Calculated properties

| compound | space group | theory | remark | result |
|---|---|---|---|---|
| Ni₂CdO₄ | I4₁/amd, #141 | Boltzmann equation in r2SCAN+U | without scattering by spins | κ_lat anisotropy ratio (max/min) at 300 K from BTE calculations using r2SCAN with a Hubbard U correction 1.38; minimum over directions of the lattice thermal conductivity κ_l at 300 K from Boltzmann transport using r2SCAN with a Hubbard U correction 6.96 W m⁻¹ K⁻¹; directionally averaged κ_L at 300 K (BTE, r2SCAN+U) 8.73 W m⁻¹ K⁻¹ |
| WVO₄ | C2/m, #12 | Boltzmann equation in r2SCAN+U | without scattering by spins | κ_lat anisotropy ratio (max/min) at 300 K from BTE calculations using r2SCAN with a Hubbard U correction 1.55; minimum over directions of the lattice thermal conductivity κ_l at 300 K from Boltzmann transport using r2SCAN with a Hubbard U correction 6.61 W m⁻¹ K⁻¹; r2SCAN+U direction-averaged lattice thermal conductivity κ_L at 300 K 8.10 W m⁻¹ K⁻¹ |